Calculated properties

InAlTe$_{3}$ [R$\bar{3}$], (0001)-oriented surface, 13.0 Å thick layer by PET-MAD-S 1.6 (machine-learned potential) => surface energy γ 0.01 J/m^2
Sc3Al2N5 [C2/m], (100) surface, 13.2 Å film by GGA-PBEsol => surface energy γ 3.08 J/m^2
BaCa$_{2}$As$_{2}$ [Cmc2$_{1}$], (100)-oriented surface, 9.3 Å thick layer by GGA-PBEsol => surface energy γ 0.68 J/m^2
InGa$_{2}$Al$_{2}$As$_{5}$ [R3m], (11$\bar{2}$0)-oriented surface, 6.1 Å thick layer by GGA-PBEsol => surface energy γ 0.72 J/m^2